Calculated properties

## Ni-terminated δ-Ni2Si(100) with a flat, clean surface, cut with its top layer 0.19 Å above the next (Si) layer, primitive surface cell
PBEsol + Boltzmann transport results
remark: the same calculation in r2SCAN missed its lab check on pure metals
1 − p, with p the Fuchs specularity parameter (0 for specular reflection): 0.546
direction-averaged (ρ − ρ_bulk)·d per surface of a thick film: 11.99 μΩ cm nm
excess resistivity × film thickness per surface, thick-film limit, for current flow along [010]: 10.72 μΩ cm nm
excess resistivity × film thickness per surface, thick-film limit, for current flow along [001]: 13.25 μΩ cm nm
complement of the specularity parameter, 1 - p, before structural relaxation (0 for specular scattering): 0.516
dρ/d(1/t) per surface in the thick-film limit for specularity parameter p = 0: 21.96 μΩ cm nm

## the gas-phase reaction AlH3(OH2) → AlH3 + H2O
a collision-limit estimate on CCSD(T)//PBE0-D3(BJ) results
remark: not checked against measurements
log10 of the upper limit to the high-pressure-limit rate constant (s⁻¹) at 200 °C: 7.7
log10 of the upper limit to the high-pressure-limit rate constant (s⁻¹) at 300 °C: 9.1
log10 of the upper limit to the high-pressure-limit rate constant (s⁻¹) at 400 °C: 10.1